Simulation summary

Crystal & Symmetry & Case & Functional & Result \\
\hline
Pd4Cu5Au11 & C2/m & - & r2SCAN & heat of formation -0.1 eV/atom \\
FeSi7H6 & P-43m & Mn on Fe's site & the study of a defect (r2SCAN, against HSE06's band edges) & ΔHf of the defect at EF = E_VBM + Eg/2 in its most favorable growth limit -0.28 eV \\